When CaAg2SnSe4 [I222] is calculated with r2SCAN+rVV10, the energy separation ΔE to the next valence band is 1.64 eV.